First-principles data

| Crystal | Symmetry | Theory | Total magnetic moment per atom [μB per atom] |
|---|---|---|---|
| intermetallic Ca2Mg2Cu15 | #166 | r²SCAN | 0.0 |